DFT results

Calculations on the (001) face of CoCr₂Se₄ [C2/m] (16.3 Å thick film) with DFT (r2SCAN) yield a γ_surf of 1.24 J/m^2.
Calculations on the (001) face of NiPt₂ [I4₁/amd] (22.8 Å thick film) with MS-B86bl yield a DOS within ~0.2 eV of E_F of 1.578 states/eV per atom, a spin polarization ratio near the Fermi energy of -14.11 % and a largest atomic spin magnetic moment of 0.994 μB.
Calculations on the (110) face of CaH₄Pt [Immm] (12.0 Å thick film) with HISS yield a computed energy gap of 2.87 eV.
Calculations on platinum on the palladium site (Pt_Pd) (next to 8 Mg, 1 Ni and 5 Pd) in Mg₅NiPd₄ [P4/mmm] (1 in every 16 substituted) with DFT (PBEsol) yield a ΔE_sub of -0.28 eV.
With DFT (PBEsol), we obtain for the (010) surface of HfTi2Sb [Cmcm] (10.0 Å film) an electron work function of 3.30 eV.
Calculations on the (010) face of C₂HfSi [Pmc2₁] (6.2 Å thick film) with evGW0@r2SCAN yield a computed energy gap of 1.71 eV.
Calculations on Ge substituting for C (site 5 of 6) in HfTa2Nb3C6 [P3m1] (1 in 24) with BEEF-vdW (remark: doubtful: it includes the strain energy of another functional's geometry) yield a ΔE_sub of 3.63 eV.
Calculations on the (010) surface of Pd5CuGa6 [Cmmm] (19.5 Å film) with hybrid DFT (HSE06) yield an electron work function of 4.73 eV.